{"formula": "aluminum nitride", "case": "complex of a C-on-N substitution and a C-on-N substitution, charge +1, spin 1/2, about Cs symmetry, nucleus: Al with 3 N at 1.89 Å and 2 C at 1.94 to 2.30 Å, 1.94 Å from the atom with the most spin", "xc": "DD-PBE0 on HSE06 geometries", "remark": "this charge is never the stable one; the isotropic part lacks core polarization", "²⁷Al isotropic hyperfine coupling constant [MHz]": -8.88, "²⁷Al dipolar hyperfine coupling b (A∥ = a_iso + 2b) [MHz]": -0.60}
{"formula": "alpha-aluminum oxide", "case": "complex of a Hf-on-Al substitution and a Si-on-Al substitution, charge +1, spin 1/2, about C3 symmetry, nucleus: Al with 6 O at 1.80 to 2.10 Å, 2.94 Å from the atom with the most spin, mean of 3 alike", "xc": "PBEsol on HSE06 geometries", "remark": "this charge is never the stable one; the isotropic part lacks core polarization", "²⁷Al isotropic hyperfine coupling constant [MHz]": -2.94, "²⁷Al dipolar hyperfine coupling b (A∥ = a_iso + 2b) [MHz]": 0.55}